Simulation summary

bare (001) surface of C54-TiSi2, F atom (bonded to B) of intact adsorbed BF3, coverage 0.64 per nm² by RPBE ΔSCF on r2SCAN+rVV10 geometries (remark: its lab check passed, but had no case like this; the thin slab distorts; the surface is metastable, as it has a lower form) → binding energy of the F 1s photoemission line (zero at the Fermi level, calibrated using one measured line) 686.12 eV
the gas-phase reaction TiF(NMe2)3 → Ti(NMe2)3 + F by a collision-limit estimate on CCSD(T)//PBE0-D3(BJ) (remark: not checked against measurements) → upper-limit estimate of log10(k_∞ / s⁻¹) at T = 200 °C -51.6, upper-limit estimate of log10(k_∞ / s⁻¹) at T = 300 °C -39.6, upper-limit estimate of log10(k_∞ / s⁻¹) at T = 400 °C -31.2
ligand-exchange equilibrium [In(H2O)6]³⁺ + C5H7O2⁻ ⇄ [In(C5H7O2)(H2O)4]²⁺ + 2 H2O in aqueous medium, ligand, in any protonation state: acetylacetonate by r2SCAN-D4/SMD//B3LYP-D4 with 12 explicit outer waters (remark: the same calculation in ωB97M-V/SMD missed its lab check; the method's mean absolute error on like measurements is 1.9 log units) → log10 of the complex formation constant at 25 °C 11.5
α-Ge, interstitial hydrogen, charge +1 by r2SCAN (remark: rough, as an atom is too loosely held to be harmonic) → H–Ge stretching force constant for the 2 nearest Ge neighbors 5.6 eV/Å², H–Ge stretching force constant for the 3rd to 8th nearest Ge atoms 0.4 eV/Å²
B-substituted wurtzite AlN (8.33% cation-site substitution), (0001) film at +3% biaxial strain, one quasi-random Al44B4N48 cell by r2SCAN (remark: the same calculation in r2SCAN+rVV10 missed its lab check) → k_t^2 13.6 %
4H-SiC (space group P63mc, #186), nitrogen–vacancy defect pair (N_C–V_C), 4H polytype, charge 0, spin 1/2, on the hexagonal site of C and the quasi-cubic site of C, about Cs symmetry, nucleus: N with 3 Si at 1.79 to 1.80 Å, part of the defect, 3.62 Å from the atom with the most spin by HSE06 → principal component of A(¹⁴N) with the smallest absolute value -2.21 MHz, principal component of A(¹⁴N) with the second-largest magnitude -2.22 MHz, principal ¹⁴N hyperfine coupling constant of largest magnitude -2.83 MHz, core contribution to A_iso(¹⁴N) 0.25 MHz
a-SiCN:H with 39 at.% H (modeled as Si36N22C28H54), reaction Si-N + CH3OH → Si-OCH3 + H-N of one molecule with one Si-N bond, at one 1.77 Å bond picked for a low transition state, with the attacked Si bonded to 2 N and 2 C, and the leaving N to 1 H and 2 Si at angles of 116° and 118° to the bond by r2SCAN on r2SCAN+rVV10 geometries (remark: barely checked against measurements; the glass is a bond-switching model; probably about 0.2 eV too low, to judge by coupled cluster on molecules; the attacked bond doesn't fully break) → saddle-point energy (isolated molecule + pristine glass taken as zero) 0.68 eV, transition-state energy above the molecule's lowest state beside the bond 0.94 eV
m-HfO2, substitutional manganese impurity at the hafnium site, charge 0, spin 3/2, about C1 symmetry, nucleus: Hf with 7 O at 2.05 to 2.27 Å, 3.29 Å from the atom with the most spin by r2SCAN on HSE06 geometries (remark: hardly checked against measurements for such a metal; the isotropic part lacks core polarization) → ¹⁷⁷Hf isotropic hyperfine parameter a_iso 4.79 MHz, ¹⁷⁷Hf anisotropic hyperfine parameter b (A∥ = a + 2b) 0.32 MHz
β-phase Si3N4 (0001) surface with areal densities of 6.0 NH2/nm² and 6.0 NH/nm², band of the antisymmetric deformation of CH3 bonded to Si (2 modes per cell) at the reacting site after the step N-H* + SiMe2(NMe2)2 → N-SiMe(NMe2)2* + CH4, 1.5 nm² cell by PBEsol (remark: not checked against measurements; the product may have lower forms; rough, from few k-points) → I_IR per cell (in-plane, x + y) 3.5 km/mol
NiSi (space group Pnma, #62), unsupported (001) film with a thickness of 3.06 nm, made, 44 atomic layers, both faces Si-terminated and cut 0.59 Å above the next Ni layer, 300 K, current along [010], by projection on atomic spheres by r2SCAN (remark: a slightly lower magnetic state may exist) → proportion of conductance from surface states in the ballistic limit (weight within 5 Å of the surface exceeding 75%) 7 %
process Br2 + GaCl2(PH2)(H2O) → PH2Br + GaBrCl2(H2O) in the aqueous phase, undissociated molecules at 1 mol/L in pure water, no explicit solvent by DLPNO-CCSD(T)/CBS//B3LYP-D4 plus ωB97M-V/SMD solvation (remark: checked against only a few measurements) → reaction free energy at 25 °C -185.3 kJ/mol
amorphous SiO2 with 4.1 OH/nm², reaction [C5H9O2]* + Hf(NMe2)4 → NMe2* + [C5H9O2]Hf(NMe2)3 (Hf(NMe2)4 = tetrakis(dimethylamido)hafnium) at a full inhibitor layer of pivalic acid (bound by tBuCOOH + OH* → C5H9O2* + H2O; 2.8 per nm²), 1.45 nm² cell, gas at 10 Pa by transition-state theory on ωB97M-V//r2SCAN+rVV10 (remark: not checked against measurements; an unconfirmed saddle; one patch of a glass that a learned potential made; the slab has a lower form; with estimated vibrations) → log10 of net reaction events per site per second at 150 °C, disregarding competing reactions -15.8, log10 of net reaction events per site per second at 250 °C, disregarding competing reactions -14.2, log10 of net reaction events per site per second at 350 °C, disregarding competing reactions -13.2